Simulation summary

Calculations on the etch step (*O)3Si(OH) + HF(g) → (*O)2SiF(OH) + *OH (HF breaking the Si-O back bond) on amorphous SiO2 with 2.1 OSiMe3 and 2.1 OH per nm² (at the Si that starts bonded to O at 1.60, O at 1.61, O at 1.62 and O at 1.65 Å, whose 1.60 Å bond breaks, 1.45 nm² cell) with r2SCAN+rVV10 (remark: one patch of a glass that a learned potential made; one site of one small amorphous model) yield a length of the new silicon–fluorine bond in the reaction product of 1.59 Å and a length of the new oxygen–hydrogen bond in the reaction product of 0.96 Å.